## α-AlF$_{3}$(01$\bar{1}$2) with a single AlF$_{3}$ ad-unit, reaction Al* + 3 F* + 3 HCOOH(g) → Al(HCOO)3(g) + 3 HF(g) at the added Al atom (originally bonded to 5 F), 1.92 nm² slab cell
ωB97M-V//r2SCAN+rVV10 results
remark: r2SCAN+rVV10 missed its lab check on which materials etch
overall ΔE per removed atom: 3.13 eV

## (0001) surface of fluorinated α-Al$_{2}$O$_{3}$, 15.3 F atoms/nm², reaction Al* + 3 F* + HBr(g) → Al vacancy + AlF2Br(g) + HF(g) at a top Al atom (originally bonded to 3 O and 3 F), 1.37 nm² slab cell
HSE06-D3(BJ)//r2SCAN+rVV10 results
remark: r2SCAN+rVV10 missed its lab check on which materials etch
overall ΔE per removed atom: 4.74 eV

## amorphous-state ZrF$_{4}$, reaction Zr* + 4 F* + HCl(g) → Zr vacancy + ZrF3Cl(g) + HF(g) at a top Zr atom (originally bonded to 6 F), 1.39 nm² slab cell
ωB97M-V//r2SCAN+rVV10 results
remark: r2SCAN+rVV10 missed its lab check on which materials etch; one site of one small amorphous model
overall ΔE per removed atom: 3.19 eV

## (100) face of β-ZrF$_{4}$, reaction Zr* + 4 F* + 3 Si(CH3)3(OCH3)(g) → Zr vacancy + ZrF(OCH3)3(g) + 3 SiF(CH3)3(g) at a top Zr atom (originally bonded to 6 F), 1.54 nm² slab cell
ωB97M-V//r2SCAN+rVV10 results
remark: r2SCAN+rVV10 missed its lab check on which materials etch
overall ΔE per removed atom: 3.23 eV

## amorphous HfO$_{2}$ surface with an F coverage of 6.7 nm⁻², reaction Hf* + 4 F* + 2 CH3OH(g) → Hf vacancy + HfF2(OCH3)2(g) + 2 HF(g) at a top Hf atom (originally bonded to 5 F and 1 O), 1.19 nm² slab cell
ωB97M-V//r2SCAN+rVV10 results
remark: r2SCAN+rVV10 missed its lab check on which materials etch; one patch of a glass that a learned potential made; the surface is metastable, as it has a lower form
overall ΔE per removed atom: 5.24 eV

## surface-fluorinated monoclinic HfO$_{2}$($\bar{1}$11) (F coverage: 18.3 atoms/nm²), reaction Hf* + 4 F* + 2 pyridine(g) → Hf vacancy + HfF4(py)2(g) (py = pyridine) at a top Hf atom (originally bonded to already come out onto the surface, 6.3 Å from its site, and has 6 F), restructured surface, 1.31 nm² supercell
rev-vdW-DF2//r2SCAN+rVV10 results
remark: not checked against measurements; the surface has many rebuilt forms, and lower ones may exist; the surface is metastable, as it has a lower form
overall ΔE per removed atom: 0.24 eV

## fluorinated β-Ga2O3(010), with 11.6 F per nm², reaction Ga* + 3 F* + 3 Hhfac(g) → Ga vacancy + Ga(hfac)3(g) + 3 HF(g) at a top Ga atom (originally bonded to 3 F and 2 O), 1.37 nm² cell
HSE06-D3(BJ)//r2SCAN+rVV10 results
remark: r2SCAN+rVV10 missed its lab check on which materials etch; the surface is metastable, as it has a lower form
overall ΔE per removed atom: 2.93 eV

## bulk LaF3 (space group P-3c1), etch reaction LaF3(s) + 2 NMe3(g) → LaF3(NMe3)2(g)
ωB97M-V//r2SCAN+rVV10 results
remark: only r2SCAN+rVV10 has a lab check's verdict
overall ΔE per removed atom: 2.62 eV

## F-covered bixbyite In$_{2}$O$_{3}$(111) with 3.4 F atoms per nm², reaction In* + 3 F* + HCOOH(g) → In vacancy + InF2(HCOO)(g) + HF(g) at a top In atom (originally bonded to 3 O and 3 F), 1.78 nm² slab cell
HSE06-D3(BJ)//r2SCAN+rVV10 results
remark: r2SCAN+rVV10 missed its lab check on which materials etch
overall ΔE per removed atom: 5.57 eV

## HfF$_{4}$(100) surface with one added formula unit of HfF$_{4}$, reaction Hf* + 4 F* + SiH4(g) → HfHF3(g) + SiH3F(g) at the added Hf atom (originally bonded to 6 F), 1.52 nm² slab cell
RPBE//r2SCAN+rVV10 results
remark: r2SCAN+rVV10 missed its lab check on which materials etch
overall ΔE per removed atom: 0.89 eV

## 5-coordinated surface site of GaF$_{3}$ (01$\bar{1}$2), reaction Ga* + 3 F* + SiI4(g) → Ga vacancy + GaF2I(g) + SiFI3(g) at a top Ga atom (originally bonded to 5 F), 2.01 nm² slab cell
ωB97M-V//r2SCAN+rVV10 results
remark: r2SCAN+rVV10 missed its lab check on which materials etch
overall ΔE per removed atom: 3.33 eV

## NiCl$_{2}$(10$\bar{1}$4) slab, reaction Ni* + 2 Cl* + 2 CH3OH(g) → Ni vacancy + Ni(OCH3)2(g) + 2 HCl(g) at a top Ni atom (originally bonded to 5 Cl), 1.44 nm² slab cell
r2SCAN+rVV10 results
remark: this method missed its lab check on which materials etch
overall ΔE per removed atom: 4.83 eV

## ZnF2(110), reaction Zn* + 2 F* + 2 Al(CH3)3(g) → Zn vacancy + Zn(CH3)2(g) + 2 AlF(CH3)2(g) at a top Zn atom (originally bonded to 5 F), 1.65 nm² cell
HSE06-D3(BJ)//r2SCAN+rVV10 results
remark: r2SCAN+rVV10 missed its lab check on which materials etch
overall ΔE per removed atom: 1.13 eV

## 5-coordinated surface site of ScF$_{3}$ (100), reaction Sc* + 3 F* + 2 H(Me2amd)(g) → Sc vacancy + ScF(Me2amd)2(g) + 2 HF(g) (Me2amd = N,N'-dimethylacetamidinate) at a top Sc atom (originally bonded to 5 F), 1.62 nm² slab cell
HSE06-D3(BJ)//r2SCAN+rVV10 results
remark: r2SCAN+rVV10 missed its lab check on which materials etch; the vacancy's form may be peculiar to r2SCAN+rVV10
overall ΔE per removed atom: 6.10 eV

## CoCl$_{2}$(10$\bar{1}$4) slab, reaction Co* + 2 Cl* + 2 CH3OH(g) → Co vacancy + Co(OCH3)2(g) + 2 HCl(g) at a top Co atom (originally bonded to 5 Cl), 1.49 nm² slab cell
ωB97M-V//r2SCAN+rVV10 results
remark: r2SCAN+rVV10 missed its lab check on which materials etch
overall ΔE per removed atom: 4.76 eV